Calculated properties

RbCaSbBr6 (space group P312) was studied in r²SCAN+rVV10, where its principal component of the electric field gradient at the rubidium site equals -0.38 ×10²¹ V/m², its asymmetry parameter η of the Rb EFG tensor equals 0.00, its Rb quadrupolar coupling magnitude equals 1.21 MHz, its maximum rubidium nuclear quadrupole resonance (NQR) frequency equals 0.606 MHz, its principal component of the electric field gradient at the calcium site equals 0.176 ×10²¹ V/m² and its asymmetry parameter η of the Ca EFG tensor equals 0.00. Rb3PaU2Se6 (space group C2/m) was studied in r²SCAN+rVV10, where its calculated band gap in the presence of spin-orbit coupling equals 0.00 eV. RbTl2TaF8 (space group P2/m) was studied in DFT (r2SCAN), where its m*h,b equals 1.1 m_e, its effective mass of holes at 4° to the bc-plane normal equals 5.6 m_e and its effective hole mass along a direction tilted 4° from the c axis equals 23 m_e. Y2Ag2Si3 (space group Cmcm) was studied in DFT (r2SCAN), where its density of states at the Fermi energy equals 0.24 per eV per atom. NdNiAl4 (space group Cmcm) was studied in DFT (r2SCAN), where its 5d-projected local density of states at the Fermi level per eV per neodymium atom equals 0.51, its 3d-projected local density of states at the Fermi level per eV per nickel atom equals 0.28 and its 3p-projected local density of states at the Fermi level per eV per aluminum atom equals 0.22. Ni3Pd (space group I4/mmm) was studied in DFT (r2SCAN), where its small-sphere absorption in water over the 400–700 nm range equals 14 μm²/μm³ and its small-sphere absorption in water over the 700–1350 nm range equals 3.2 μm²/μm³. Within hybrid DFT (HSE06), CaFePoO6 (space group P-31c) is found to have a calculated electronic band gap of 1.9 eV. Within DFT (r2SCAN), BaRh2GeAs (space group I4mm) is found to have a bare plasma frequency ωpl of 3.41 eV, a root mean square (RMS) electron velocity on the Fermi surface of 4.61 ×10⁵ m/s, an interconnect figure of merit ρλ of 21.0 ×10⁻¹⁶ Ω m², a smallest intraband plasma frequency of 2.56 eV, a maximum Drude plasma frequency of 3.76 eV and a ρ × λ (best axis) of 17.7 ×10⁻¹⁶ Ω m². Within r²SCAN+rVV10, C6H9N3O2 (space group P212121) is found to have an electron occupation of the 2p subshell per nitrogen atom of 3.8 and a N 2p-band center vs. VBM (occupied states) of -5.72 eV. CaCu10Ag (space group Pmmm) was studied in DFT (r2SCAN), where its average Bader charge of Ca equals 1.40 e, its average Bader charge of Cu equals -0.15 e and its average Bader charge of Ag equals 0.06 e. Within DFT (r2SCAN), TaAg2Au8 (space group Immm) is found to have a first-neighbor distance r(Au–Au) of 2.77 angstrom, an Ag–Au nearest-neighbor distance of 2.82 angstrom and a Ta–Au nearest-neighbor distance of 2.85 angstrom. Within DFT (r2SCAN), La2Cu3Ag (space group Fmmm) is found to have a small-sphere absorption in water over the 400–700 nm range of 29 μm²/μm³ and a small-sphere absorption in water over the 700–1350 nm range of 3.1 μm²/μm³. Within DFT (r2SCAN), SrAu2(SO4)4 (space group Fddd) is found to have an electron occupation of the 5d subshell per gold atom of 8.9, an Au 5d-band center vs. VBM (occupied states) of -3.45 eV, an electron occupation of the 3p subshell per sulfur atom of 1.2, a S 3p-band center vs. VBM (occupied states) of -6.27 eV, an electron occupation of the 2p subshell per oxygen atom of 4.8 and an O 2p-band center vs. VBM (occupied states) of -3.18 eV. Within DFT (r2SCAN), NbCoAl2 (space group P4/mmm) is found to have a shear modulus of 103 GPa, a tensile modulus of 256 GPa, a lateral contraction ratio ν of 0.24, a calculated density of 6.10 g/cm³, a modulus of hydrostatic compression of 162 GPa and a universal anisotropy factor AU of 0.25. Within r²SCAN+rVV10, Cu2MoTe4 (space group I-42m) is found to have a convex hull distance ΔE_hull of 53 meV per atom, an E_coh of 3.59 eV atom⁻¹, a calculated density of 6.31 g/cm³ and a formation energy with SOC of -0.113 eV atom⁻¹. ZrTi2AgN (space group P4/mmm) was studied in DFT (r2SCAN), where its cell volume per atom equals 15 Å^3/atom.